First-principles data

According to ωB97M-V//ωB97X-D3(BJ), the gas-phase dissociative ionization e⁻ + Mo(CO)3(PMe3) → Mo(CO)2(PMe3)⁺ + CO + 2 e⁻ (remark: not checked against measurements; far from the other functionals) has a 0 K thermochemical threshold energy of 8.13 eV.
According to hybrid DFT (HSE06), the Fᵢ–As_Si pair in α-quartz SiO₂ (charge +1, spin 1/2, about C1 symmetry, nucleus: As with 4 O at 1.68 to 1.69 Å, part of the defect, 2.35 Å from the atom with the most spin) (remark: the isotropic part lacks core polarization; in a test radical the isotropic part was over 25% off the all-electron value) has a ⁷⁵As A-tensor principal value closest to zero of -10.4 MHz, an intermediate-magnitude principal value of the ⁷⁵As hyperfine tensor of -10.8 MHz and an arsenic-75 hyperfine tensor eigenvalue with the largest absolute value of -13.5 MHz.
According to PW6B95-D3(BJ)//ωB97X-D3(BJ), the reactant complex of the gas-phase reaction Si(CH3)2(N(CH3)2)2 + Si(NH2)(OSiH3)3 → Si(CH3)2(N(CH3)2)(NHSi(OSiH3)3) + HN(CH3)2 (singlet; second reactant: a molecular model of an amino group on oxide; surface modeled: silicon oxynitride) (remark: not checked against measurements) has an enthalpy minus the summed enthalpies of the isolated reactants, all at 298 K of -31.3 kJ mol⁻¹.
According to r2SCAN+SOC, Rh₃LaSi₂ (P6/mmm, No. 191) (remark: not checked against measurements; the lattice has imaginary phonons at 295 K in one or more functionals) has a combined area of the spin-up and spin-down Fermi surfaces of 17.2 Å⁻², an average Fermi velocity of 8.21 ×10⁵ m/s and a DOS at E_F of 0.232 states/(eV atom).
At the ωB97M-V//r2SCAN+rVV10 level, the reaction Mg(N2H4)* + N2H4(g) → Mg(N2H4)2* at a top Mg atom (originally bonded to 5 Cl) on MgCl2(10-14) (1.56 nm² cell) (remark: not checked against measurements) shows a reaction energy for uptake of the ligand of -1.57 eV.
According to hybrid DFT (HSE06), Cr_Hf in monoclinic HfO₂ (P2₁/c, No. 14) (net spin 2 μB at charge +2 and 1 μB at charge +1) (remark: the same atoms are lower as another defect; such energies were too low in their lab check) has an E_em^vert (e⁻ capture, initial q = +2) of 4.22 eV.
According to HSE06 on r2SCAN geometries, an interstitial Mg solute atom in amorphous Si:H with c_H = 10 at.% (charge +2, Fermi level at mid-gap, mean over cells' lowest sites) (remark: not checked against measurements; a learned potential made the glass; the glass settled further in some cells) has a formation energy with μ_Mg set to the energy of an isolated Mg atom of -1.09 eV.
At the DFT (LDA) level, oxygen-deficient Ga-doped rutile TiO₂ (2 Ti-site Ga and 1 O vacancy in 8 f.u.) (lowest arrangement found, (110) film clamped to the lattice of IrO2, space group P1, the ideal rutile cell's axes a ≤ b) (remark: the same calculation in PBEsol on the r2SCAN+rVV10 structure missed its lab check; for one orientation of the dopants) shows an optical relative permittivity parallel to a of 6.10, a high-frequency dielectric constant along b of 6.33 and a high-frequency dielectric constant along c of 7.01.
At the ωB97M-V/SMD//B3LYP-D4 level, the reaction producing AlF(OH)(OOH)(H₂O) plus Al(OH)₃(H₂O) from Al(OH)₂(OAlF(OH)(H₂O))(H₂O) and H₂O₂ in aqueous medium (undissociated molecules at 1 mol/L in pure water, no explicit solvent) (remark: checked against only a few measurements) shows a Gibbs free energy of reaction at 25 °C of 52.3 kJ mol⁻¹ and an electronic energy change of the reaction of 66.5 kJ mol⁻¹.
At the DFT (r2SCAN) level, GaAs (F-43m) with O on 1.56% of the As sites (3.4×10²⁰ cm⁻³) (periodic array of neutral dopants, at the undoped r2SCAN lattice, no spin-orbit coupling) (remark: not checked against measurements) shows a L-valley energy relative to the conduction band minimum in the undoped host of 0.410 eV.
According to r2SCAN+rVV10, the reaction RuO4 → RuO4* (between the inhibitors) at a full inhibitor layer of aniline (bound by aniline → C6H6N* + ½ H2; 5.4 per nm²), less one molecule per cell, on clean (111) facet of Cu (1.48 nm² cell) (remark: not checked against measurements; the adsorbed precursor is ionized, so this holds only at about one per cell; the top may be a constrained point on the way into the layer) has an activation barrier relative to the adsorbed state of 0.87 eV.
According to CCSD(T)//PBE0-D3(BJ), the gas-phase reaction WMe5 → WMe4 + Me has a BDE_298 of 176.5 kJ mol⁻¹.